At the DFT (PBE) level, AgMnO2 in R-3m shows a magnetic moment per atom of 0.6 Bohr magnetons per atom.
According to DFT (PBEsol), samarium monosulfide in Fm-3m (-1% uniaxial strain along [110]) has a magnetic moment per atom of 2.9 Bohr magnetons per atom.
At the r2SCAN meta-GGA level, a 2D sheet of chromium(III) chloride shows a magnetic moment per atom of 0.8 Bohr magnetons per atom.
At the DFT (PBEsol) level, ordered Hf0.25Ti0.75Se2 in Cmmm (on the lattice of HfZr3Se8) shows a magnetic moment per atom of 0.1 Bohr magnetons per atom.